Computed values

formula; system; method; remark; result
a-SiO₂ functionalized with OH at 4.1 groups/nm²; "C atom (in C4H13N2Si; bonded to 3 H and N; one of 4 alike) of the adsorbed product of the step O-H* + SiH(NMe2)3 → O-SiH(NMe2)2* + HNMe2, at a coverage of 0.69/nm²"; r2SCAN ΔSCF on r2SCAN+rVV10 geometries; "not checked against measurements; one small patch, and a learned potential made the glass; the surface is metastable, as it has a lower form; the product may have lower forms"; "E_B(C 1s) − E_B(C 1s, C bonded to 3 H and N in gas-phase SiH(NMe2)3) 0.19 eV; initial-state term of the carbon 1s core-level shift (CLS), taking carbon bonded to 3 H and N in an isolated SiH[N(CH₃)₂]₃ molecule as zero 0.68 eV; final-state (screening) part of the C 1s shift (relative to C bonded to 3 H and N in gaseous SiH(NMe2)3) -0.49 eV"
(110) surface of molybdenum with a 2×1 superstructure of oxygen in threefold hollows at half-monolayer coverage; C atom (bonded to 2 H, C and S) of intact adsorbed EtSH, at a coverage of 0.89/nm²; RPBE ΔSCF on r2SCAN+rVV10 geometries; "not checked against measurements; at best metastable, as a reacted form is lower"; core-level C 1s binding-energy shift (relative to C bonded to 2 H, C and S in gaseous EtSH, after adding the adsorbate-free surface's work function) -1.14 eV
monoclinic HfO₂(-111) hydroxylated to 2.3 bridged and 2.3 terminal OH groups/nm²; "C atom (bonded to 2 H, C and Ga; one of 2 alike) of intact adsorbed GaEt3, at a coverage of 0.76/nm²"; r2SCAN ΔSCF on r2SCAN+rVV10 geometries; not checked against measurements; "core-level C 1s binding-energy shift (relative to C bonded to 2 H, C and Ga in gaseous GaEt3) -1.20 eV; initial-state part of the C 1s shift (relative to C bonded to 2 H, C and Ga in gaseous GaEt3) -0.31 eV; final-state (screening) part of the C 1s shift (relative to C bonded to 2 H, C and Ga in gaseous GaEt3) -0.89 eV"
O(2×2)/Ru(0001) surface with hcp-site O at 1/4 ML coverage; "C atom (in CO; bonded to O, and to Ru of the surface) of reacted Cr(CO)6 (split into C5CrO5 (on Ru) and CO (on Ru)), at a coverage of 0.99/nm²"; r2SCAN ΔSCF on r2SCAN+rVV10 geometries; "not checked against measurements; other products may be lower"; "XPS chemical shift of C 1s vs. C bonded to O and Cr in the free Cr(CO)₆ molecule, corrected by adding the adsorbate-free surface's work function -2.75 eV; initial-state part of the C 1s shift (relative to C bonded to O and Cr in gaseous Cr(CO)6, after adding the adsorbate-free surface's work function) -0.06 eV; final-state (screening) part of the C 1s shift (relative to C bonded to O and Cr in gaseous Cr(CO)6, after adding the adsorbate-free surface's work function) -2.69 eV"
2×1-reconstructed Si(100) slab with both atoms of every dimer singly H-terminated; "C atom (in C5H5Mg; bonded to H, 2 C and Mg; one of 5 alike) of the adsorbed product of the step Si-H* + MgCp2 → Si-Mg(C5H5)* + CpH, at a coverage of 0.85/nm²"; r2SCAN ΔSCF on r2SCAN+rVV10 geometries; "not checked against measurements; the product may have lower forms"; "C 1s BE shift from Cp2Mg vapor (reference atom: C bonded to H, 2 C and Mg) -0.43 eV; initial-state part of the C 1s shift (relative to C bonded to H, 2 C and Mg in gaseous MgCp2) 0.70 eV; final-state (screening) part of the C 1s shift (relative to C bonded to H, 2 C and Mg in gaseous MgCp2) -1.13 eV"
nitrided SiO₂ layer on (11-20)-oriented 4H-SiC; "C atom (bonded to 3 Si at 1.79 to 1.80 Å; 0.0 Å from the defect's centre; 0.7 Å into the 4H-SiC from the interface) at a C dangling bond (backed by three Si) (charge -1; 0.7 Å into the 4H-SiC from the interface) in a stack"; HSE06 ΔSCF; "atoms' shifts narrowly missed their lab check; one small model of the interface"; change in the same atom's C 1s binding energy on introducing the defect -2.51 eV
adsorbate-free Ir (111) facet; "C atom (in CH3; bonded to 3 H, and to Ir of the surface) of reacted AlHMe2 (split into CH3Al (on Ir), H (on Ir) and CH3 (on Ir)), at a coverage of 0.98/nm²"; PBEsol ΔSCF on r2SCAN+rVV10 geometries; "not checked against measurements; other products may be lower"; core-level C 1s binding-energy shift (relative to C bonded to 3 H and Al in gaseous AlHMe2, after adding the adsorbate-free surface's work function) -1.28 eV
bare TiN(100); C atom (bonded to 3 H and C) of intact adsorbed EtCOOH, coverage 0.86 per nm²; RPBE ΔSCF on r2SCAN+rVV10 geometries; "not checked against measurements; at best metastable, as a reacted form is lower; the hole is probably overscreened in this small cell; a charge-transfer final state, so the main line may lie higher"; ΔBE (C 1s, adsorbate-free surface WF added) vs. C bonded to 3 H and C in EtCOOH gas -1.67 eV